Relaxed structures from a DFT study of Fe on In's site near the interface of amorphous HfO2 on amorphous In3GaZn2O8

They can include metastable forms and reference structures, such as a clean host or a free molecule. Learned potentials proposed many of the starting structures, and made any amorphous part.

A periodic cell (FeGa10Hf40In29O160Zn20, charge -1, net moment 4 μB), relaxed in r2SCAN:
260
Lattice="11 0 0 0 11 0 0 0 26.6804" pbc="T T T"
O 4.329 5.743 0.325
In 1.726 9.251 0.259
O 5.035 0.042 0.514
O 3.486 8.275 0.727
Ga 0.786 4.053 0.754
O 10.466 5.366 0.893
Fe 9.744 1.751 0.954
Zn 4.967 1.901 1.099
O 0.442 7.742 1.098
O 6.993 5.325 1.42
Zn 6.914 7.405 1.428
O 7.407 9.669 1.464
O 8.864 7.352 1.595
In 9.593 9.425 1.775
O 0.694 10.175 1.9
Zn 7.267 0.553 2.023
In 1.807 0.957 2.037
O 0.558 2.633 1.951
O 1.927 5.061 1.959
In 4.883 9.537 1.964
In 3.65 6.527 2.105
In 8.869 5.23 2.34
O 9.266 0.465 2.408
O 3.51 2.166 2.431
Zn 5.899 4.149 2.44
Ga 0.73 6.451 2.413
O 6.372 2.307 2.485
O 5.384 7.624 2.76
O 9.124 3.213 2.852
O 3.116 10.414 2.939
Zn 2.982 3.823 3.277
O 2.11 7.331 3.315
O 4.573 5.036 3.465
O 5.805 10.768 3.49
O 10.494 5.933 3.661
In 1.531 9.244 3.708
Zn 4.245 0.872 3.814
Zn 7.703 2.417 3.938
O 10.244 9.105 3.879
In 10.958 3.395 3.988
O 0.702 1.259 4.242
O 7.876 5.641 4.246
In 9.93 0.152 4.462
In 9.216 7.392 4.643
In 5.762 6.59 4.662
O 1.832 3.944 4.797
O 8.007 0.705 4.939
O 7.263 8.114 4.884
In 6.629 9.981 5.264
O 3.489 1.36 5.472
O 7.039 3.102 5.674
O 9.799 3.684 5.683
O 3.831 6.917 5.683
O 1.837 9.3 5.767
Ga 8.085 4.652 5.852
In 1.529 1.173 6.214
In 2.597 5.27 6.206
O 4.734 9.723 6.304
O 6.297 5.511 6.364
O 10.641 0.06 6.496
O 9.886 7.93 6.54
Ga 3.351 8.477 6.523
Ga 4.25 0.424 6.877
In 7.624 1.437 6.943
Zn 5.484 3.599 6.854
Zn 0.285 9.189 6.951
O 7.431 10.364 7.185
O 5.556 1.581 7.41
O 3.806 4.23 7.494
O 8.781 5.317 7.474
O 1.012 5.543 7.478
In 10.57 3.993 7.676
O 2.727 0.317 7.886
O 0.842 2.262 7.92
Ga 9.132 7.059 7.931
O 9.062 2.326 8.095
Zn 6.37 6.06 8.17
O 2.859 8.098 8.271
In 10.31 0.586 8.549
O 6.32 4.08 8.806
O 7.527 7.567 8.751
O 0.489 9.763 8.844
Zn 1.467 6.738 8.964
In 7.014 9.689 9.078
Zn 2.131 1.94 9.34
O 10.402 7.026 9.28
Zn 5.4 1.314 9.407
In 4.3 4.466 9.54
In 2.633 9.81 9.5
O 4.952 10.381 9.595
O 7.265 1.188 9.713
In 8.004 3.353 9.75
O 9.046 10.027 9.722
O 10.04 4.241 9.803
O 5.268 6.432 9.818
O 3.976 2.448 9.887
O 2.642 5.649 10.233
Ga 10.505 8.8 10.242
O 10.425 1.198 10.513
O 2.307 0.456 10.731
O 1.334 8.02 10.697
Ga 9.796 5.909 10.776
In 7.005 7.07 10.991
In 3.754 7.206 11.084
In 8.524 0.555 11.246
O 1.645 2.962 11.19
O 7.999 5.261 11.165
O 6.639 9.1 11.162
O 9.16 7.661 11.332
In 10.598 3.03 11.588
O 3.536 9.158 11.61
Ga 5.142 10.132 11.561
Zn 0.759 0.385 11.84
O 8.487 2.688 11.767
In 3.553 1.922 11.929
O 4.048 4.073 12.098
In 2.025 4.792 12.106
O 10.804 9.69 12.069
O 5.425 0.89 12.237
O 10.865 5.244 12.178
O 5.385 6.767 12.534
In 1.351 8.351 12.779
Zn 8.048 4.215 12.899
O 8.074 10.698 13.047
In 9.133 8.793 13.101
O 10.813 1.503 13.152
O 2.573 6.588 13.196
Ga 4.98 5.106 13.261
O 2.603 0.992 13.567
O 5.21 9.853 13.682
O 6.396 4.1 13.797
O 10.714 7.51 13.876
O 1.22 3.925 13.96
Zn 5.867 8.043 13.982
O 7.722 7.696 14.069
Hf 6.358 0.422 14.222
Zn 3.38 10.368 14.335
O 9.2 4.594 14.409
Hf 10.977 5.594 14.38
Zn 9.773 0.708 14.675
Hf 1.177 2.028 14.69
O 2.243 8.771 14.673
O 4.312 5.296 15
O 5.196 1.929 15.093
Hf 3.134 6.99 15.346
O 8.075 0.437 15.402
O 0.477 10.935 15.378
Zn 8.286 6.708 15.566
O 10.423 2.416 15.664
O 4.897 7.973 15.672
Hf 5.812 3.895 15.772
O 1.486 5.912 15.838
O 2.456 2.376 16.227
O 5.853 10.765 16.184
O 10 5.954 16.257
O 3.112 10.723 16.289
O 7.479 2.805 16.377
Hf 9.255 3.862 16.429
O 6.942 5.452 16.38
Hf 1.363 9.736 16.671
Hf 4.34 1.205 16.856
O 7.642 7.941 17.045
Hf 5.812 8.934 17.203
Hf 7.788 0.917 17.327
O 4.652 3.402 17.346
O 2.505 7.83 17.284
O 10.802 8.289 17.374
O 0.139 4.106 17.588
Hf 0.652 6.419 17.667
O 9.48 10.685 17.66
Hf 2.022 3.313 17.915
O 8.626 4.648 18.21
O 5.946 1.276 18.325
O 9.236 2.078 18.252
Hf 7.08 6.02 18.349
Hf 9.042 8.806 18.333
O 5.309 7.389 18.43
O 4.492 9.901 18.523
O 7.224 10.024 18.521
O 1.288 10.67 18.47
O 3.36 1.875 18.679
O 2.19 5.18 18.716
O 0.891 2.134 19.121
Hf 10.485 0.561 19.234
O 5.971 4.82 19.338
Hf 10.05 3.672 19.437
Hf 3.6 8.144 19.372
Hf 5.242 3 19.459
O 10.68 5.862 19.501
O 8.353 7.185 19.49
O 1.484 7.708 19.732
O 10.011 9.485 19.989
Hf 5.898 10.697 20.041
Hf 2.499 0.673 20.101
O 6.826 2.45 20.524
Hf 1.529 5.768 20.647
O 4.518 1.034 20.731
O 9.826 1.936 20.71
O 8.704 4.485 20.725
O 3.624 6.574 20.655
O 2.715 9.701 20.727
O 5.081 9.036 20.914
O 0.635 0.174 21.005
O 0.484 3.989 21.039
O 4.27 3.688 21.139
Hf 9.298 6.322 21.147
Hf 0.698 9.066 21.189
O 7.341 10.644 21.374
O 2.292 1.921 21.722
O 0.104 6.963 21.879
Hf 7.509 3.464 22.034
Hf 0.305 2.133 22.107
O 8.035 7.581 22.091
Hf 4.398 5.49 22.225
O 6.41 5.179 22.396
O 2.26 5.627 22.538
Hf 3.895 9.129 22.597
Hf 4.15 2.146 22.666
Hf 8.206 9.502 22.655
O 1.954 8.553 22.815
O 10.219 9.377 22.771
O 4.174 0.03 23.112
O 8.866 5.32 23.083
O 6.191 2.334 23.26
O 8.926 2.567 23.294
O 4.775 7.359 23.269
O 4.036 4.051 23.632
O 0.597 0.659 23.716
O 0.437 3.239 23.828
Hf 7.277 6.555 23.816
Hf 1.343 6.854 23.833
O 7.266 8.618 24.25
O 8.609 10.878 24.239
O 3.208 1.837 24.565
Hf 9.727 4.172 24.585
Hf 7.537 1.67 24.711
Hf 10.508 10.221 24.684
O 6.121 0.161 24.909
O 10.935 5.885 24.908
O 3.734 9.194 24.856
O 5.759 5.801 25.001
O 2.799 6.294 25.053
O 0.591 8.481 25.229
Hf 4.114 0.119 25.269
Hf 1.142 1.858 25.299
O 7.985 3.519 25.437
O 8.417 6.249 25.491
Hf 3.813 4.312 25.602
Hf 4.49 7.378 25.595
Hf 7.296 9.874 26.053
O 10.828 0.506 26.179
O 10.56 3.045 26.223
O 9.289 9.116 26.203
O 2.132 3.496 26.289
Zn 6.728 4.663 26.317
O 5.25 3.161 26.37
Hf 10.038 7.096 26.366
O 2.367 0.311 26.51
O 7.947 0.902 26.627
O 6.041 8.287 26.556

A periodic cell (FeGa10Hf40In29O160Zn20, charge -3, net moment 2 μB), relaxed in r2SCAN:
260
Lattice="11 0 0 0 11 0 0 0 26.6804" pbc="T T T"
O 4.328 5.715 0.311
In 1.735 9.25 0.274
O 5.035 0.019 0.496
O 3.499 8.259 0.713
Ga 0.788 4.051 0.751
O 10.446 5.341 0.853
Fe 9.751 1.752 0.975
Zn 4.966 1.886 1.085
O 0.469 7.706 1.081
O 6.981 5.316 1.417
Zn 6.924 7.407 1.428
O 7.408 9.647 1.452
O 8.878 7.339 1.57
In 9.606 9.417 1.786
O 0.713 10.151 1.913
Zn 7.28 0.53 2.033
O 0.557 2.651 1.955
O 1.929 5.053 1.965
In 4.88 9.533 1.977
In 1.777 0.956 2.121
In 3.668 6.508 2.097
In 8.87 5.227 2.322
O 9.269 0.452 2.413
O 3.507 2.166 2.413
Ga 0.756 6.458 2.429
O 6.357 2.284 2.486
Zn 5.916 4.135 2.474
O 9.112 3.21 2.843
O 5.396 7.613 2.753
O 3.135 10.409 2.968
Zn 2.98 3.81 3.298
O 2.144 7.323 3.323
O 4.569 5.028 3.474
O 5.838 10.752 3.491
O 10.514 5.896 3.651
Zn 4.298 0.895 3.785
In 1.57 9.23 3.78
Zn 7.714 2.387 3.931
O 10.269 9.082 3.885
In 10.942 3.432 3.981
O 0.717 1.284 4.227
O 7.883 5.643 4.226
In 9.966 0.135 4.481
In 5.767 6.589 4.666
In 9.232 7.384 4.66
O 1.839 3.882 4.846
O 7.268 8.098 4.915
O 8.039 0.698 4.951
In 6.659 9.977 5.286
O 3.531 1.397 5.435
O 7.047 3.088 5.655
O 9.798 3.708 5.693
Ga 8.08 4.652 5.833
O 3.871 6.896 5.753
O 1.883 9.175 5.849
In 1.558 1.363 6.196
In 2.607 5.258 6.222
O 6.299 5.475 6.345
O 4.754 9.726 6.334
O 10.722 0.116 6.512
O 9.894 7.987 6.544
Ga 3.416 8.445 6.619
Ga 4.259 0.444 6.839
Zn 5.484 3.583 6.831
In 7.644 1.448 6.95
Zn 0.305 9.233 6.965
O 7.464 10.376 7.202
O 5.57 1.576 7.412
O 8.766 5.375 7.449
O 3.796 4.175 7.492
O 1 5.589 7.456
In 10.543 4.044 7.691
O 2.726 0.4 7.833
O 0.854 2.352 7.941
Ga 9.122 7.122 7.925
O 9.072 2.343 8.11
Zn 6.473 6.03 8.146
O 2.989 8.108 8.434
In 10.342 0.613 8.561
O 7.528 7.609 8.749
O 6.355 4.049 8.778
O 0.535 9.771 8.875
Zn 1.393 6.715 8.988
In 7.035 9.724 9.101
O 10.374 7.047 9.28
Zn 5.405 1.326 9.406
Zn 2.108 2.082 9.392
In 2.648 9.979 9.445
In 4.35 4.46 9.526
O 4.911 10.404 9.614
O 7.269 1.171 9.73
O 5.34 6.397 9.749
O 9.085 10.047 9.73
In 8.014 3.349 9.78
O 10.034 4.275 9.816
O 3.995 2.464 9.915
O 2.675 5.644 10.179
Ga 10.523 8.805 10.275
O 10.441 1.242 10.524
In 3.742 7.397 10.623
O 2.296 0.545 10.74
O 1.288 7.904 10.74
Ga 9.783 5.939 10.797
In 6.981 7.092 11.035
O 1.646 3.031 11.198
O 7.987 5.281 11.181
O 6.607 9.13 11.159
In 8.55 0.567 11.262
O 9.15 7.687 11.349
In 10.608 3.071 11.63
O 3.47 9.176 11.631
Ga 5.1 10.146 11.586
O 8.495 2.704 11.796
Zn 0.758 0.392 11.853
In 3.557 1.962 11.964
O 4.033 4.086 12.134
In 2.048 4.878 12.076
O 10.832 9.695 12.074
O 10.868 5.275 12.189
O 5.421 0.906 12.262
O 5.256 6.823 12.476
In 1.397 8.361 12.794
Zn 8.09 4.262 12.919
In 9.138 8.802 13.133
O 8.071 10.711 13.06
O 10.806 1.506 13.165
Ga 4.99 5.162 13.229
O 2.245 6.486 13.476
O 2.595 1.003 13.588
O 5.192 9.861 13.692
O 6.412 4.159 13.78
O 10.703 7.575 13.941
Zn 5.816 8.029 13.95
O 1.21 3.908 13.955
O 7.678 7.669 14.029
Hf 6.358 0.42 14.212
O 9.261 4.654 14.412
Hf 0.088 5.66 14.393
Zn 3.368 10.376 14.352
Zn 9.767 0.702 14.675
Hf 1.169 2.05 14.692
O 2.252 8.777 14.746
O 4.337 5.318 14.997
O 5.217 1.951 15.084
O 8.071 0.431 15.415
Hf 3.118 6.96 15.399
O 0.466 10.938 15.397
Zn 8.318 6.713 15.522
O 10.41 2.411 15.684
Hf 5.833 3.915 15.745
O 4.888 7.976 15.676
O 1.531 5.83 15.972
O 2.461 2.403 16.228
O 5.839 10.777 16.187
O 10.039 5.989 16.275
O 3.107 10.759 16.312
O 7.505 2.822 16.364
Hf 9.277 3.9 16.404
O 6.976 5.46 16.366
Hf 1.367 9.745 16.659
Hf 4.349 1.239 16.843
O 7.65 7.947 17.029
Hf 5.814 8.936 17.187
Hf 7.792 0.933 17.327
O 4.686 3.415 17.334
O 2.521 7.827 17.34
O 10.814 8.307 17.39
O 0.119 4.094 17.614
Hf 0.642 6.435 17.715
O 9.484 10.689 17.659
Hf 2.003 3.322 17.917
O 8.628 4.645 18.205
O 5.948 1.285 18.322
O 9.221 2.061 18.294
Hf 7.094 6.024 18.333
Hf 9.039 8.814 18.323
O 5.318 7.391 18.425
O 4.498 9.891 18.528
O 7.227 10.03 18.515
O 1.292 10.669 18.48
O 3.362 1.898 18.677
O 2.188 5.162 18.757
O 0.889 2.125 19.127
Hf 10.483 0.551 19.244
O 5.977 4.834 19.33
Hf 3.591 8.136 19.347
Hf 5.248 3.014 19.449
Hf 10.037 3.657 19.443
O 10.671 5.847 19.521
O 8.364 7.184 19.481
O 1.462 7.691 19.738
O 10.006 9.485 19.991
Hf 5.901 10.693 20.034
Hf 2.503 0.667 20.084
O 6.823 2.461 20.525
O 4.52 1.03 20.72
O 9.829 1.922 20.73
O 8.691 4.48 20.72
Hf 1.523 5.754 20.665
O 3.621 6.585 20.657
O 2.721 9.686 20.712
O 5.102 9.041 20.923
O 0.646 0.162 21.009
O 4.267 3.689 21.126
O 0.475 3.979 21.051
Hf 9.295 6.312 21.151
Hf 0.699 9.06 21.188
O 7.354 10.65 21.362
O 2.296 1.916 21.709
O 0.098 6.952 21.892
Hf 7.513 3.46 22.045
Hf 0.314 2.122 22.116
O 8.036 7.577 22.083
Hf 4.402 5.49 22.215
O 6.411 5.173 22.389
O 2.265 5.621 22.543
Hf 3.902 9.118 22.586
Hf 8.21 9.501 22.644
Hf 4.152 2.141 22.655
O 1.958 8.546 22.804
O 10.222 9.37 22.763
O 4.16 0.024 23.096
O 8.861 5.304 23.077
O 6.189 2.327 23.254
O 8.925 2.56 23.302
O 4.785 7.346 23.259
O 4.04 4.047 23.616
O 0.599 0.65 23.717
O 0.442 3.229 23.826
Hf 7.276 6.552 23.815
Hf 1.344 6.853 23.838
O 7.268 8.616 24.231
O 8.612 10.875 24.227
O 3.217 1.841 24.553
Hf 9.733 4.157 24.593
Hf 7.532 1.658 24.718
Hf 10.507 10.206 24.69
O 3.755 9.178 24.835
O 6.119 0.144 24.884
O 10.936 5.872 24.893
O 5.762 5.784 24.992
O 2.802 6.282 25.044
O 0.594 8.466 25.222
Hf 4.111 0.108 25.256
Hf 1.145 1.833 25.312
O 7.981 3.514 25.437
O 8.421 6.248 25.474
Hf 3.814 4.288 25.587
Hf 4.493 7.364 25.593
Hf 7.294 9.864 26.047
O 10.83 0.478 26.177
O 10.564 3.018 26.207
O 9.286 9.102 26.184
O 5.255 3.128 26.335
O 2.128 3.493 26.278
Zn 6.717 4.646 26.322
Hf 10.043 7.089 26.36
O 2.369 0.298 26.471
O 6.06 8.256 26.527
O 7.922 0.883 26.615

A periodic cell (FeGa10Hf40In29O160Zn20, charge -3, net moment 4 μB), relaxed in r2SCAN:
260
Lattice="11 0 0 0 11 0 0 0 26.6804" pbc="T T T"
O 4.321 5.709 0.309
In 1.734 9.248 0.277
O 5.031 0.012 0.492
O 3.497 8.253 0.709
Ga 0.786 4.049 0.752
O 10.441 5.335 0.847
Fe 9.745 1.751 0.978
Zn 4.963 1.881 1.082
O 0.47 7.699 1.079
O 6.975 5.312 1.416
Zn 6.923 7.407 1.43
O 7.415 9.64 1.447
O 8.878 7.335 1.563
In 9.608 9.411 1.788
O 0.546 2.646 1.948
O 0.714 10.144 1.911
Zn 7.279 0.517 2.047
O 1.923 5.045 1.975
In 4.872 9.527 1.975
In 1.766 0.954 2.142
In 3.666 6.497 2.098
In 8.866 5.225 2.319
O 9.271 0.443 2.413
O 3.498 2.163 2.404
Ga 0.755 6.457 2.433
O 6.347 2.275 2.485
Zn 5.915 4.131 2.481
O 5.392 7.608 2.746
O 9.103 3.204 2.83
O 3.133 10.407 2.969
Zn 2.976 3.798 3.317
O 2.144 7.323 3.32
O 4.56 5.019 3.474
O 5.839 10.739 3.481
O 10.512 5.886 3.651
Zn 4.313 0.899 3.772
In 1.572 9.229 3.791
Zn 7.709 2.385 3.928
O 10.273 9.072 3.882
In 10.927 3.424 3.975
O 0.72 1.266 4.209
O 7.875 5.637 4.221
In 9.964 0.125 4.486
In 5.764 6.587 4.667
In 9.233 7.377 4.67
O 8.034 0.692 4.944
O 1.827 3.837 4.871
O 7.269 8.093 4.913
In 6.656 9.971 5.289
O 3.546 1.412 5.419
O 7.035 3.086 5.649
O 9.785 3.703 5.692
Ga 8.07 4.65 5.832
O 3.873 6.889 5.76
O 1.885 9.16 5.857
In 1.565 1.427 6.178
In 2.599 5.253 6.222
O 6.293 5.47 6.35
O 4.753 9.727 6.347
O 10.735 0.132 6.509
O 9.887 8.001 6.552
Ga 3.421 8.438 6.623
Ga 4.26 0.455 6.822
Zn 5.473 3.582 6.827
In 7.643 1.448 6.938
Zn 0.303 9.247 6.963
O 7.466 10.375 7.21
O 5.571 1.579 7.422
O 3.785 4.168 7.501
O 8.759 5.38 7.451
O 0.991 5.593 7.457
In 10.531 4.049 7.691
O 2.729 0.44 7.827
Ga 9.115 7.128 7.927
O 0.845 2.364 7.952
O 9.056 2.348 8.12
Zn 6.469 6.035 8.145
O 2.998 8.115 8.457
In 10.346 0.625 8.553
O 6.348 4.059 8.795
O 7.522 7.609 8.767
O 0.54 9.776 8.883
Zn 1.375 6.708 8.987
In 7.038 9.736 9.11
O 10.364 7.051 9.287
Zn 5.399 1.322 9.403
Zn 2.116 2.092 9.386
In 2.65 10.014 9.415
In 4.345 4.463 9.527
O 4.894 10.402 9.633
O 9.088 10.044 9.749
O 7.259 1.154 9.751
In 8.007 3.346 9.782
O 10.026 4.278 9.825
O 5.328 6.408 9.754
O 3.998 2.467 9.928
O 2.675 5.646 10.183
Ga 10.527 8.806 10.274
O 10.443 1.245 10.524
In 3.72 7.422 10.57
O 1.282 7.889 10.746
O 2.304 0.544 10.75
Ga 9.777 5.941 10.803
In 6.976 7.094 11.025
O 1.647 3.032 11.203
O 7.981 5.286 11.193
O 6.594 9.126 11.162
In 8.559 0.568 11.266
O 9.144 7.688 11.357
In 10.608 3.074 11.625
Ga 5.089 10.141 11.596
O 3.468 9.152 11.651
Zn 0.758 0.398 11.848
O 8.494 2.704 11.8
In 3.559 1.966 11.968
O 4.032 4.092 12.14
In 2.048 4.881 12.075
O 10.845 9.694 12.081
O 10.868 5.277 12.193
O 5.414 0.902 12.271
O 5.281 6.822 12.484
In 1.408 8.357 12.789
Zn 8.091 4.261 12.922
In 9.149 8.804 13.129
O 8.081 10.701 13.06
O 10.807 1.508 13.165
Ga 4.994 5.167 13.23
O 2.252 6.486 13.47
O 2.601 1.003 13.59
O 5.194 9.859 13.692
O 6.412 4.157 13.781
O 10.709 7.581 13.943
O 1.215 3.91 13.956
Zn 5.824 8.028 13.952
O 7.692 7.705 14.057
Hf 6.361 0.419 14.214
O 9.263 4.656 14.412
Hf 0.089 5.663 14.392
Zn 3.377 10.38 14.359
Zn 9.773 0.71 14.682
Hf 1.173 2.052 14.69
O 2.26 8.781 14.729
O 4.34 5.322 14.995
O 5.221 1.95 15.084
O 8.074 0.437 15.412
Hf 3.121 6.965 15.394
O 0.467 10.934 15.391
Zn 8.325 6.719 15.531
O 10.416 2.413 15.684
Hf 5.835 3.917 15.746
O 4.892 7.978 15.675
O 1.533 5.836 15.968
O 2.464 2.403 16.226
O 5.841 10.775 16.18
O 10.042 5.991 16.273
O 3.108 10.759 16.311
O 7.508 2.825 16.362
Hf 9.28 3.902 16.404
O 6.978 5.463 16.364
Hf 1.367 9.746 16.663
Hf 4.35 1.24 16.843
O 7.651 7.947 17.035
Hf 5.816 8.936 17.188
Hf 7.795 0.936 17.327
O 4.685 3.415 17.331
O 2.519 7.836 17.33
O 10.813 8.309 17.388
O 0.123 4.096 17.61
Hf 0.646 6.438 17.715
O 9.486 10.691 17.658
Hf 2.006 3.323 17.916
O 8.632 4.649 18.201
O 5.95 1.287 18.317
O 9.223 2.065 18.29
Hf 7.097 6.026 18.333
Hf 9.04 8.816 18.327
O 5.318 7.392 18.423
O 4.501 9.894 18.524
O 7.229 10.033 18.513
O 1.292 10.672 18.476
O 3.364 1.897 18.675
O 2.191 5.165 18.752
O 0.891 2.128 19.124
Hf 10.484 0.555 19.244
O 5.978 4.835 19.326
Hf 5.25 3.015 19.45
Hf 10.041 3.66 19.443
Hf 3.595 8.139 19.352
O 10.674 5.849 19.517
O 8.366 7.186 19.482
O 1.466 7.692 19.733
O 10.007 9.489 19.991
Hf 5.902 10.694 20.034
Hf 2.504 0.671 20.086
O 6.826 2.46 20.522
O 4.521 1.031 20.718
O 9.831 1.925 20.728
O 8.69 4.48 20.714
Hf 1.525 5.756 20.664
O 3.623 6.585 20.655
O 2.721 9.689 20.709
O 5.099 9.04 20.916
O 0.647 0.164 21.007
O 0.476 3.982 21.048
O 4.268 3.689 21.123
Hf 9.297 6.31 21.153
Hf 0.701 9.061 21.187
O 7.353 10.645 21.361
O 2.296 1.918 21.709
O 0.101 6.953 21.887
Hf 7.517 3.459 22.045
Hf 0.314 2.123 22.119
O 8.038 7.575 22.082
Hf 4.403 5.489 22.216
O 6.412 5.17 22.387
O 2.267 5.622 22.54
Hf 3.904 9.116 22.587
Hf 8.214 9.499 22.645
Hf 4.154 2.141 22.656
O 1.961 8.545 22.8
O 10.226 9.368 22.762
O 4.159 0.023 23.093
O 8.861 5.301 23.072
O 6.191 2.325 23.249
O 8.93 2.558 23.3
O 4.793 7.344 23.254
O 4.04 4.046 23.612
O 0.599 0.651 23.716
O 0.446 3.231 23.826
Hf 7.276 6.549 23.815
Hf 1.345 6.854 23.839
O 7.272 8.614 24.229
O 8.616 10.873 24.224
O 3.221 1.841 24.553
Hf 9.734 4.156 24.595
Hf 7.533 1.654 24.718
Hf 10.509 10.205 24.691
O 3.761 9.173 24.828
O 6.121 0.141 24.881
O 10.937 5.873 24.889
O 5.762 5.78 24.992
O 2.803 6.28 25.038
O 0.602 8.468 25.221
Hf 4.112 0.104 25.253
Hf 1.146 1.831 25.314
O 7.979 3.513 25.431
O 8.423 6.243 25.468
Hf 3.814 4.281 25.586
Hf 4.495 7.36 25.594
Hf 7.296 9.862 26.047
O 10.828 0.477 26.177
O 10.562 3.015 26.203
O 9.29 9.1 26.181
O 5.255 3.122 26.329
O 2.126 3.492 26.279
Zn 6.714 4.64 26.323
Hf 10.043 7.085 26.36
O 2.365 0.284 26.456
O 6.06 8.254 26.524
O 7.923 0.88 26.612
